First-principles data

crystal, symmetry, system, method, remark, result, experiment
cubic BaTiO3, Pm-3m, +1.5% biaxial strain in the (001) plane, optB88-vdW, -, CBM effective mass 0.61 mₑ, unstrained BaTiO3 (P4mm): electron mass = 6.5 m_e
rhombohedral ordered Ge0.5Si2.5N4, #166, -, PBEsol, -, lattice constant a 5.528 Å; c 13.61 Å; ρ 4.498 g/cm3; average nearest-neighbor distance 1.817 Å; shortest bond length from Si to its first coordination sphere 1.778 Å; first-shell Si bond distance (max.) 1.909 Å, -
orthorhombic ordered Hf0.6Zr0.4N, #71, -, r2SCAN, -, density of states within about 0.2 eV of the Fermi energy 0.289 states/eV per atom, -
BaHgAs, P63/mmc, -, PBEsol, -, formation energy per atom -0.7 eV per atom, -
matlockite PbFCl, -, -, PBE, without LO-TO splitting, highest phonon wavenumber at q = 0 (without LO–TO splitting) 277 cm^-1, -
Cu, -, -, optB86b-vdW, -, "elastic modulus C44 83.31 GPa; isotropic Poisson ratio (VRH) 0.341; speed of sound (longitudinal, polycrystalline) 4.952 km s⁻¹; transverse sound velocity vt of the polycrystalline aggregate 2.432 km s⁻¹; elastic Debye temperature θD 358.7 K", "C44 = 75.4 GPa (cubic, single crystal, 298 K), Poisson's ratio = 0.34 (fcc, 293 K), longitudinal speed of sound = 4759 m/s (fcc, bulk waves), transverse speed of sound = 2270 m/s (298 K, rolled), Debye temperature = 315 K (3-layer polytype, calorimetric, Debye curve fitted where Cm = half of 3R)"
NaNbO3, Amm2, -2% uniaxial strain along [010], PBE, -, CBM effective mass 0.49 mₑ, -
rhombohedral Nb3Mo3CuAl, #146, -, MACE-MPA-0 (machine-learned potential), -, elastic modulus C44 112.4 GPa, -
InSe, -, "two-dimensional crystal, -0.8% uniaxial strain in its plane, at right angles to a shortest lattice vector", r2SCAN, -, ionization potential (IP) 6.2 eV, -
Si5Ge3Sn2, R3m, "+2.4% uniaxial strain along [0001], other dimensions held", r2SCAN, -, "ΔE vs. the undeformed cell 6.443 meV per atom; σ (uniaxial, tension positive) 3.681 GPa", -
monoclinic Fe2Co2Pd3Ni, #10, -1.6% biaxial strain in the (001) plane, PW91, -, magnetic moment per atom 1.4 Bohr magnetons per atom, -
tetragonal WO3, #130, -, r2SCAN, doubtful: it includes the strain energy of another functional's geometry, total energy with respect to the P4/nmm structure -2.17 meV per atom, -